| formula | symmetry | system | theory | remark | ¹⁷⁷Hf A-tensor eigenvalue of smallest magnitude [MHz] | principal component of A(¹⁷⁷Hf) with the second-largest magnitude [MHz] | principal component of A(¹⁷⁷Hf) with the largest absolute value [MHz] |
|---|---|---|---|---|---|---|---|
| monoclinic HfO$_2$ | P2$_1$/c | nearest-neighbor Ca$_{\mathrm{Hf}}$–Cu$_{\mathrm{i}}$ pair, charge +2, spin 1/2, about C1 symmetry, nucleus: Hf with 7 O at 2.05 to 2.21 Å, 3.54 Å from the atom with the most spin, mean of 2 alike | HSE | the isotropic part lacks core polarization | -8.79 | -9.80 | -10.6 |